Computed values

| Compound | Functional | Binding energy [meV/Å²] | Spacing [Å] | Interface dipole [eV] |
|---|---|---|---|---|
| SnS on WSe2 | r2SCAN+rVV10 | 19.0 | 3.42 | 0.0276 |
| SiH/MoTeS vdW heterojunction | r2SCAN+rVV10 | 9.92 | 2.65 | -0.0588 |
| BiITe/In2Se3-up vdW heterojunction | r2SCAN+rVV10 | 12.4 | 3.54 | -0.154 |
| InOBr on MoSTe | r2SCAN+rVV10 | 12.7 | 3.72 | 0.110 |
| BN on ZrNBr | r2SCAN+rVV10 | 15.1 | 3.42 | -0.0669 |
| PtSTe/HfSSe vdW heterojunction | r2SCAN+rVV10 | 14.6 | 3.66 | -0.180 |
| WSe₂/BiBrTe vdW heterojunction | r2SCAN+rVV10 | 14.0 | 3.66 | -0.0142 |
| InOBr on GaS | r2SCAN+rVV10 | 10.7 | 3.44 | 0.0110 |
| HfSe₂/HfS₃ vdW heterojunction | r2SCAN+rVV10 | 15.3 | 3.41 | 0.0662 |
| PtSTe/WSSe vdW heterojunction | r2SCAN+rVV10 | 16.0 | 3.74 | -0.00913 |
| SnS on GeI2 | r2SCAN+rVV10 | 13.8 | 3.56 | 0.0867 |
| GaGeTe/MgAl₂Se₄ vdW heterojunction | r2SCAN+rVV10 | 11.8 | 3.89 | 0.0179 |
| MgI₂/phosphorene vdW heterojunction | r2SCAN+rVV10 | 12.7 | 3.73 | -0.120 |
| WSeTe on WSe2 | r2SCAN+rVV10 | 17.7 | 3.75 | -0.0611 |
| CaI₂/GeS vdW heterojunction | r2SCAN+rVV10 | 11.3 | 3.56 | -0.138 |
| HfSe₃/MoSi₂N₄ vdW heterojunction | r2SCAN+rVV10 | 18.4 | 3.41 | 0.0768 |